{"compound": "Hg1 La2 Mg4 Zn3", "space_group": "Amm2", "method": "optB86b-vdW", "density of states within about 0.4 eV of the Fermi level [states/eV per atom]": 0.768}